DFT results

When the gas-phase dissociation LaCl3(NMe3)⁺ (in loosely held pieces) → LaCl2(NMe3)⁺ + Cl is calculated with ωB97M-V//ωB97X-D3(BJ) (remark: not checked against measurements), the dissociation energy at 0 K is 2.09 eV.
When the gas-phase dissociation Hf(allyl)(NMe2)3⁺ → Hf(allyl)(NMe2)2⁺ + NMe2 is calculated with ωB97M-V//ωB97X-D3(BJ) (remark: not checked against measurements), the dissociation energy at 0 K is 2.25 eV.
When the unimolecular decomposition [TeH(NiPr2)]⁺ → TeH + [NiPr2]⁺ (rearranged) in the gas phase is calculated with ωB97M-V//ωB97X-D3(BJ) (remark: not checked against measurements; the ion is at best metastable), the dissociation energy at 0 K is -0.97 eV.
We ran ωB97M-V//ωB97X-D3(BJ) on the gas-phase dissociation Hf(GeH3)(NMe2)3⁺ → Hf(NMe2)3⁺ + GeH3 (remark: not checked against measurements) and found that its dissociation energy at 0 K is 0.79 eV.